First-principles data

Ba2Cd(BO3)2 in C2/m, No. 12 by r²SCAN → m_h* (∥ b) 0.74 m0, hole effective mass m_h* at 2° from [100] 4.7 m0, m_h at 2° to the (001) plane normal 8.7 m0